Calculated properties

Task: estimate the r2SCAN with semicore states result for a Zn atom (bonded to 4 O at 1.89 to 2.09 Å) in a-InGaZnO4 (cooling rate 270 K/ps) (sample 1, generated by quenching, no defect introduced) (remark: such values missed their lab check; a learned potential made the glass).
Answer: ⁶⁷Zn C_Q -26.9 MHz